Computed values

Crystal, Symmetry, Functional, Result
Ti6CO2, P-31m, r2SCAN, "298 K rms displacement ⟨u_c²⟩^(1/2) of titanium atoms 0.067 Å; root mean square atomic displacement (Ti, ⊥ c, 298 K) 0.068 Å; 298 K rms displacement ⟨u_c²⟩^(1/2) of carbon atoms 0.067 Å; root mean square atomic displacement (C, ⊥ c, 298 K) 0.075 Å; 298 K rms displacement ⟨u_c²⟩^(1/2) of oxygen atoms 0.068 Å; root mean square atomic displacement (O, ⊥ c, 298 K) 0.071 Å"
Ni2PdF8 (nickel palladium fluoride), C2/m, r2SCAN+U, r.m.s. amplitude of vibration of nickel parallel to the a axis at 298 K 0.081 Å; b-axis RMS displacement of Ni at 298 K 0.079 Å; 298 K rms displacement ⟨u_c²⟩^(1/2) of nickel atoms 0.080 Å; r.m.s. amplitude of vibration of palladium parallel to the a axis at 298 K 0.074 Å; b-axis RMS displacement of Pd at 298 K 0.065 Å; 298 K rms displacement ⟨u_c²⟩^(1/2) of palladium atoms 0.079 Å
BaYAgO3 (barium yttrium silver oxide), P21/m, r2SCAN, r.m.s. amplitude of vibration of silver parallel to the a axis at 298 K 0.131 Å; b-axis RMS displacement of Ag at 298 K 0.137 Å; 298 K rms displacement ⟨u_c²⟩^(1/2) of silver atoms 0.093 Å; r.m.s. amplitude of vibration of barium parallel to the a axis at 298 K 0.110 Å; b-axis RMS displacement of Ba at 298 K 0.091 Å; 298 K rms displacement ⟨u_c²⟩^(1/2) of barium atoms 0.152 Å
aluminium orthophosphate (AlPO4), I-4, r2SCAN, "298 K rms displacement ⟨u_c²⟩^(1/2) of aluminum atoms 0.093 Å; root mean square atomic displacement (Al, ⊥ c, 298 K) 0.095 Å; 298 K rms displacement ⟨u_c²⟩^(1/2) of phosphorus atoms 0.091 Å; root mean square atomic displacement (P, ⊥ c, 298 K) 0.092 Å; 298 K rms displacement ⟨u_c²⟩^(1/2) of oxygen atoms 0.134 Å; root mean square atomic displacement (O, ⊥ c, 298 K) 0.123 Å"
CuMn2(PO4)3, P-1, r2SCAN+U, r.m.s. amplitude of vibration of phosphorus parallel to the a axis at 298 K 0.068 Å; b-axis RMS displacement of P at 298 K 0.067 Å; 298 K rms displacement ⟨u_c²⟩^(1/2) of phosphorus atoms 0.067 Å; r.m.s. amplitude of vibration of oxygen parallel to the a axis at 298 K 0.101 Å; b-axis RMS displacement of O at 298 K 0.103 Å; 298 K rms displacement ⟨u_c²⟩^(1/2) of oxygen atoms 0.102 Å
SbB2O4F, P32, r2SCAN, "298 K rms displacement ⟨u_c²⟩^(1/2) of antimony atoms 0.071 Å; root mean square atomic displacement (Sb, ⊥ c, 298 K) 0.077 Å; 298 K rms displacement ⟨u_c²⟩^(1/2) of boron atoms 0.070 Å; root mean square atomic displacement (B, ⊥ c, 298 K) 0.075 Å; 298 K rms displacement ⟨u_c²⟩^(1/2) of oxygen atoms 0.077 Å; root mean square atomic displacement (O, ⊥ c, 298 K) 0.088 Å"
yavapaiite-type BaGe(PO4)2, -, r2SCAN, r.m.s. amplitude of vibration of barium parallel to the a axis at 298 K 0.099 Å; b-axis RMS displacement of Ba at 298 K 0.102 Å; 298 K rms displacement ⟨u_c²⟩^(1/2) of barium atoms 0.077 Å; r.m.s. amplitude of vibration of germanium parallel to the a axis at 298 K 0.063 Å; b-axis RMS displacement of Ge at 298 K 0.058 Å; 298 K rms displacement ⟨u_c²⟩^(1/2) of germanium atoms 0.068 Å
K4UO2(PO4)2, P42/nmc, r2SCAN, "298 K rms displacement ⟨u_c²⟩^(1/2) of oxygen atoms 0.133 Å; root mean square atomic displacement (O, ⊥ c, 298 K) 0.141 Å"
Cs2LiNd(BO3)2, Pbcm, r2SCAN, r.m.s. amplitude of vibration of neodymium parallel to the a axis at 298 K 0.076 Å; b-axis RMS displacement of Nd at 298 K 0.085 Å; 298 K rms displacement ⟨u_c²⟩^(1/2) of neodymium atoms 0.084 Å; r.m.s. amplitude of vibration of boron parallel to the a axis at 298 K 0.094 Å; b-axis RMS displacement of B at 298 K 0.096 Å; 298 K rms displacement ⟨u_c²⟩^(1/2) of boron atoms 0.092 Å
Ca3Si9B36C, R3m, r2SCAN, "298 K rms displacement ⟨u_c²⟩^(1/2) of calcium atoms 0.074 Å; root mean square atomic displacement (Ca, ⊥ c, 298 K) 0.074 Å; 298 K rms displacement ⟨u_c²⟩^(1/2) of silicon atoms 0.058 Å; root mean square atomic displacement (Si, ⊥ c, 298 K) 0.057 Å; 298 K rms displacement ⟨u_c²⟩^(1/2) of boron atoms 0.059 Å; root mean square atomic displacement (B, ⊥ c, 298 K) 0.058 Å"
LaSc3S6 (lanthanum scandium sulfide), P21/m, r2SCAN, r.m.s. amplitude of vibration of sulfur parallel to the a axis at 298 K 0.085 Å; b-axis RMS displacement of S at 298 K 0.083 Å; 298 K rms displacement ⟨u_c²⟩^(1/2) of sulfur atoms 0.084 Å
lithium cobalt(II) phosphate (LiCoPO4), C2/c, r2SCAN+U, r.m.s. amplitude of vibration of phosphorus parallel to the a axis at 298 K 0.062 Å; b-axis RMS displacement of P at 298 K 0.060 Å; 298 K rms displacement ⟨u_c²⟩^(1/2) of phosphorus atoms 0.066 Å; r.m.s. amplitude of vibration of oxygen parallel to the a axis at 298 K 0.085 Å; b-axis RMS displacement of O at 298 K 0.079 Å; 298 K rms displacement ⟨u_c²⟩^(1/2) of oxygen atoms 0.079 Å
SrSbF5, Pbcm, r2SCAN, r.m.s. amplitude of vibration of fluorine parallel to the a axis at 298 K 0.147 Å; b-axis RMS displacement of F at 298 K 0.151 Å; 298 K rms displacement ⟨u_c²⟩^(1/2) of fluorine atoms 0.139 Å
MnZr4(PO4)6, R-3, r2SCAN+U, "298 K rms displacement ⟨u_c²⟩^(1/2) of manganese atoms 0.076 Å; root mean square atomic displacement (Mn, ⊥ c, 298 K) 0.127 Å; 298 K rms displacement ⟨u_c²⟩^(1/2) of zirconium atoms 0.068 Å; root mean square atomic displacement (Zr, ⊥ c, 298 K) 0.070 Å; 298 K rms displacement ⟨u_c²⟩^(1/2) of phosphorus atoms 0.082 Å; root mean square atomic displacement (P, ⊥ c, 298 K) 0.071 Å"
CaIrO4 (calcium iridium oxide), P21, r2SCAN, r.m.s. amplitude of vibration of calcium parallel to the a axis at 298 K 0.087 Å; b-axis RMS displacement of Ca at 298 K 0.102 Å; 298 K rms displacement ⟨u_c²⟩^(1/2) of calcium atoms 0.098 Å; r.m.s. amplitude of vibration of iridium parallel to the a axis at 298 K 0.052 Å; b-axis RMS displacement of Ir at 298 K 0.055 Å; 298 K rms displacement ⟨u_c²⟩^(1/2) of iridium atoms 0.063 Å
trilithium tantalate (Li3TaO4), P2/c, r2SCAN, r.m.s. amplitude of vibration of lithium parallel to the a axis at 298 K 0.122 Å; b-axis RMS displacement of Li at 298 K 0.121 Å; 298 K rms displacement ⟨u_c²⟩^(1/2) of lithium atoms 0.120 Å; r.m.s. amplitude of vibration of tantalum parallel to the a axis at 298 K 0.062 Å; b-axis RMS displacement of Ta at 298 K 0.063 Å; 298 K rms displacement ⟨u_c²⟩^(1/2) of tantalum atoms 0.063 Å